Computed values

| crystal | space group | system | method | remark | result | lab value |
|---|---|---|---|---|---|---|
| orthorhombic Sc2W3O12 | - | Mg substituting for Sc (MgSc) | r2SCAN with HSE06 band edges | - | transition level above valence band (0/-1) 1.31 eV; transition level below conduction band (0/-1) 4.43 eV | - |
| MgO | - | F-N pair (FO–NO) | DFT-r2SCAN | - | transition level above valence band (+2/+1) -0.03 eV; transition level above valence band (+1/0) 1.31 eV | - |
| LiB13C2 | Imma, #74 | Li vacancy (VLi) | DFT-HSE06 | - | transition level above valence band (0/-1) 0.16 eV; transition level below conduction band (0/-1) 3.23 eV | - |
| Ba2LaTaO6 | C2/m, #12 | Cr substituting for Ta (CrTa) | r2SCAN with HSE06 band edges | - | transition level above valence band (+1/0) 1.50 eV; transition level below conduction band (+1/0) 3.59 eV; transition level above valence band (0/-1) 2.03 eV; transition level below conduction band (0/-1) 3.07 eV; transition level above valence band (-1/-2) 2.72 eV; transition level below conduction band (-1/-2) 2.38 eV | - |
| CsTmZnTe3 | Cmcm, #63 | N substituting for Te (NTe), site 8f at 0 0.38 0.55 | r2SCAN+rVV10 with HSE06 band edges | further charges may be stable; 4f levels left out | transition level above valence band (+1/-1) 0.11 eV; transition level below conduction band (+1/-1) 1.98 eV | - |
| HfZrO4 | Pc | Mg on Hf's site next to Ti on Hf's site, an ordered alloy | DFT-HSE06 | - | transition level above valence band (0/-2) 1.13 eV; transition level below conduction band (0/-2) 4.45 eV; transition level above valence band (-2/-3) 4.12 eV; transition level below conduction band (-2/-3) 1.47 eV; transition level above valence band (-3/-4) 5.38 eV; transition level below conduction band (-3/-4) 0.21 eV | - |
| Al4SiO8 | C2/m | Co on Al's site, site 4i at 0.24 0 0.64 | DFT-HSE06 | - | transition level above valence band (+1/0) 0.36 eV; transition level below conduction band (+1/0) 6.27 eV; transition level above valence band (0/-1) 2.69 eV; transition level below conduction band (0/-1) 3.94 eV | - |
| Y(CN2)F | P2_1/m, #11 | O substituting for F (OF) | r2SCAN with HSE06 band edges | further charges may be stable | transition level above valence band (0/-1) 1.00 eV; transition level below conduction band (0/-1) 3.56 eV | - |
| calcite-type ScBO3 | - | N substituting for O (NO) | DFT-HSE06 | further charges may be stable | transition level above valence band (+3/+2) 1.47 eV; transition level below conduction band (+3/+2) 4.83 eV; transition level above valence band (+2/+1) 1.64 eV; transition level below conduction band (+2/+1) 4.66 eV; transition level above valence band (+1/0) 1.81 eV; transition level below conduction band (+1/0) 4.49 eV | - |
| HfS2 | Fd-3m, #227 | F substituting for S (FS) | DD-RSH-CAM | - | transition level above valence band (+1/0) 1.67 eV; transition level below conduction band (+1/0) 0.00 eV | - |
| Ge | - | substitutional S (SGe) | DFT-HSE06 | - | transition level above valence band (+2/+1) 0.29 eV; transition level below conduction band (+2/+1) 0.46 eV; transition level above valence band (+1/0) 0.45 eV; transition level below conduction band (+1/0) 0.30 eV | Ge (Fd-3m): defect level below the conduction band 280 meV, or 0.28 eV (for S, substitutional double donor, neutral state D0 (0/+)), defect level below the conduction band 0.3 eV (for S, donor (+/0), substitutional) |
| fluorite CaF2 | - | Na-Y pair (NaCa–YCa) | DFT-HSE06 | the host may rearrange around Na_Ca–Y_Ca(-2) | transition level above valence band (0/-2) 9.24 eV; transition level below conduction band (0/-2) 0.22 eV | - |
| AgInW2O8 | P2/c | Mg on In's site | DD-RSH-CAM | further charges may be stable | transition level above valence band (0/-1) 0.92 eV; transition level below conduction band (0/-1) 3.79 eV | - |
| YIn3S6 | P2_1/m, #11 | Sn substituting for In (SnIn), site 2e at 0.98 0.25 0.7 | DD-RSH-CAM | further charges may be stable | transition level above valence band (+1/-1) 1.82 eV; transition level below conduction band (+1/-1) 0.34 eV | - |
| β-Ga2O3 | C2/m | Ca on Ga's site next to a vacancy of O | DFT-r2SCAN | - | transition level above valence band (+3/+2) -0.45 eV; transition level above valence band (+2/+1) -0.24 eV; transition level above valence band (+1/-1) 2.10 eV | - |
| marcasite-type OsTe2 | - | O substituting for Te (OTe) | r2SCAN with HSE06 band edges | further charges may be stable | transition level above valence band (+2/0) 0.03 eV; transition level below conduction band (+2/0) 1.09 eV; transition level above valence band (0/-1) 0.94 eV; transition level below conduction band (0/-1) 0.19 eV | - |
| chalcopyrite MgSiAs2 | I-42d | P on Si's site | DFT-HSE06 | further charges may be stable | transition level above valence band (+1/-1) 1.52 eV; transition level below conduction band (+1/-1) 0.29 eV | - |
| Mg4CdS5 | I-4m2 | Cd on S's site, site 4f at 0 0.5 0.05 | DFT-HSE06 | - | transition level above valence band (+3/+2) 0.25 eV; transition level below conduction band (+3/+2) 3.49 eV; transition level above valence band (+2/+1) 2.25 eV; transition level below conduction band (+2/+1) 1.49 eV; transition level above valence band (+1/0) 2.51 eV; transition level below conduction band (+1/0) 1.23 eV | - |
| 4H-SiC | P63mc | Ga on Si's site next to Si on C's site | DFT-HSE06 | Ga_Si–Si_C(+1) can rearrange into a lower defect; Ga_Si–Si_C can rearrange into a lower defect | transition level above valence band (+1/0) 0.62 eV; transition level below conduction band (+1/0) 2.52 eV | - |
| KS2O3 | Cc, #9 | interstitial H (H_i) | DFT-HSE06 | - | transition level above valence band (+1/0) 2.43 eV; transition level below conduction band (+1/0) 2.69 eV; transition level above valence band (0/-1) 2.58 eV; transition level below conduction band (0/-1) 2.54 eV | - |
| Y(BH4)3 | Fm-3c | Ca on Y's site | DFT-HSE06 | - | transition level above valence band (+1/-1) 2.86 eV; transition level below conduction band (+1/-1) 3.04 eV | - |
| Ba4MgSi2N6 | Fddd | P on Si's site | r2SCAN with HSE06 band edges | - | transition level above valence band (+1/0) 2.53 eV; transition level below conduction band (+1/0) 0.02 eV | - |
| ZnBeGe2N4 | I-4 | Li on Zn's site | DFT-HSE06 | further charges may be stable | transition level above valence band (0/-1) 0.47 eV; transition level below conduction band (0/-1) 3.36 eV | - |
| CdZnSe2 | I-42d, #122 | N substituting for Se (NSe) | r2SCAN+rVV10 with HSE06 band edges | - | transition level above valence band (0/-1) 0.07 eV; transition level below conduction band (0/-1) 1.83 eV | - |